DFT results

| Compound | Method | Remark | Acid ionization constant (pK_a) at 25 °C | ΔG° of reaction at 25 °C [kJ mol⁻¹] |
|---|---|---|---|---|
| aqueous deprotonation reaction [BiCl2(H2O)6]⁺ → [BiCl2(OH)(H2O)2] + H⁺ + 3 H2O | ωB97M-V/SMD//B3LYP-D4 with no outer waters and a literature proton hydration energy | this method missed its lab check; the method's mean absolute error on like measurements is 4.1 log units | -3.3 | -19.0 |